Simulation summary

glassy InGaZnO4, Ga atom (neighbours O at 1.83, 1.86, 1.88 and 1.89 Å; nearest metal Ga at 3.10 Å; 2.83 Å from the defect) at interstitial H (charge 0; as H on metal; nearest metals Zn at 1.8 Å, Ga at 2.5 Å, Ga at 2.6 Å, Ga at 2.8 Å and Zn at 2.9 Å) by DFT-r2SCAN (remark: a learned potential made the glass; the structure isn't a minimum in HSE06; this form is never the stable one in HSE06) → net s spin on the atom (in its PAW sphere) -0.001 electrons, net p spin on the atom (in its PAW sphere) -0.002 electrons, net d spin on the atom (in its PAW sphere) 0.000 electrons
amorphous In-Ga-Zn-O (In:Ga:Zn = 1:2:1), O atom (neighbours Ga at 1.89 Å (which has 3 O), Ga at 1.90 Å (5 O), Ga at 2.09 Å (5 O), Zn at 2.23 Å (5 O); 3.09 Å from the defect) at an O vacancy (charge +1; the missing O was bonded to 2 Ga and 1 Zn; nearest metals Ga at 1.7 Å, Zn at 2.0 Å, Ga at 2.6 Å, Zn at 3.4 Å and Ga at 3.5 Å) by LAK on r2SCAN geometries (remark: a learned potential made the glass; this form is never the stable one in HSE06) → net s spin on the atom (in its PAW sphere) 0.007 electrons, net p spin on the atom (in its PAW sphere) 0.049 electrons
amorphous In-Ga-Zn-O (In:Ga:Zn = 1:3:6), In atom (neighbours O at 2.04, 2.09, 2.13, 2.16 and 2.21 Å; nearest metal Ga at 2.99 Å; 4.52 Å from the defect) at an O vacancy (charge +1; the missing O was bonded to 4 Zn; nearest metals Zn at 1.8 Å, Zn at 2.1 Å, Zn at 2.7 Å, Zn at 2.8 Å and Ga at 3.5 Å) by HSE06 on r2SCAN geometries (remark: a learned potential made the glass; this form is never the stable one in HSE06) → net s spin on the atom (in its PAW sphere) 0.004 electrons, net p spin on the atom (in its PAW sphere) 0.003 electrons, net d spin on the atom (in its PAW sphere) 0.001 electrons
amorphous ternary oxide containing gallium and zinc in a mole ratio of 1 to 1, Zn atom (neighbours O at 1.94, 1.98, 2.06 and 2.10 Å; nearest metal Zn at 2.60 Å; 4.74 Å from the defect) at an O vacancy (charge +1; the missing O was bonded to 1 Ga and 2 Zn; nearest metals Ga at 1.8 Å, Zn at 2.1 Å, Zn at 2.2 Å, Ga at 2.9 Å and Ga at 3.3 Å) by LAK on r2SCAN geometries (remark: a learned potential made the glass; this form is never the stable one in HSE06) → net s spin on the atom (in its PAW sphere) 0.002 electrons, net p spin on the atom (in its PAW sphere) 0.001 electrons, net d spin on the atom (in its PAW sphere) 0.001 electrons
amorphous In-Ga-Zn oxide (In:Ga:Zn = 1:3:2), Zn atom (neighbours O at 1.93, 2.02, 2.03 and 2.32 Å; H at 1.82 Å; nearest metal Ga at 2.96 Å; 1.82 Å from the defect) at an O vacancy holding one H (charge 0; as H on metal; the missing O was bonded to 1 In, 1 Ga and 1 Zn; nearest metals Zn at 1.8 Å, Ga at 1.8 Å, In at 2.5 Å, Ga at 3.1 Å and Zn at 3.2 Å) by HSE06 on r2SCAN geometries (remark: a learned potential made the glass; this form is never the stable one in HSE06) → net s spin on the atom (in its PAW sphere) 0.007 electrons, net p spin on the atom (in its PAW sphere) 0.007 electrons, net d spin on the atom (in its PAW sphere) 0.004 electrons
glassy Ga2O3, O atom (neighbours Ga at 1.83 Å (which has 3 O), Ga at 1.88 Å (5 O), Ga at 1.98 Å (5 O); 2.91 Å from the defect) at an O vacancy (charge +1; the missing O was bonded to 3 Ga; nearest metals Ga at 1.9 Å, Ga at 2.3 Å, Ga at 2.5 Å, Ga at 2.7 Å and Ga at 2.9 Å) by HSE06 on r2SCAN geometries (remark: a learned potential made the glass; the structure isn't a minimum in HSE06; this form is never the stable one in HSE06) → net s spin on the atom (in its PAW sphere) 0.005 electrons, net p spin on the atom (in its PAW sphere) 0.061 electrons